First-principles data

Ti₆PdIn (No. 200), Co dopant on a Pd site, 1 out of 4
functional: rVV10
substitutional energy: 0.89 eV

Ba₃W₂O₉ (No. 167), Se dopant on a W site, 1 out of 4
functional: DFT (LDA)
remark: doubtful: it includes the strain energy of another functional's geometry
substitutional energy: 6.23 eV

Li2PtH6 (Fm-3m), Bi substituting for Pt, 1 in 8
functional: DFT (r2SCAN)
substitutional energy: 7.63 eV

CdHgTe₂ (No. 156), Tl dopant on a Hg site, 1 out of 9
functional: DFT-PBEsol
remark: doubtful
substitutional energy: 0.46 eV

HfSn2SiO8 (I-4m2), Ge substituting for Si, 1 in 4
functional: hybrid DFT (HSE06)
remark: doubtful: it includes the strain energy of another functional's geometry
substitutional energy: 3.49 eV

Cr3Ir (Pm-3n), Ti substituting for Ir, 1 in 8
functional: r²SCAN+rVV10+SOC
substitutional energy: 0.43 eV

Cu2ZnSnS3Se (P1), Te substituting for S (site 2 of 3), 1 in 12
functional: DFT (LDA)
remark: doubtful: it includes the strain energy of another functional's geometry
substitutional energy: 1.12 eV

Nb3S (C2), N substituting for S, 1 in 8
functional: DFT-PBEsol
substitutional energy: 1.56 eV

Ba₂InSbSe₅ (No. 4), Cl dopant on a Se site (next to 1 In and 2 Sb), 1 out of 20
functional: rev-vdW-DF2
remark: doubtful: it includes the strain energy of another functional's geometry
substitutional energy: -0.55 eV

Zr₂Br₅Cl (No. 38), Ti dopant on a Zr site, 1 out of 8
functional: r²SCAN+rVV10
remark: doubtful: it includes the strain energy of another functional's geometry
substitutional energy: 0.36 eV

CaTi₂O₄ (No. 63), Mn dopant on a Ti site, 1 out of 12
functional: DFT (r2SCAN)
substitutional energy: 1.78 eV

SnMoS₂Se₂ (No. 1), Cl dopant on a S site (site 1 of 4), 1 out of 12
functional: r²SCAN+rVV10
substitutional energy: -1.18 eV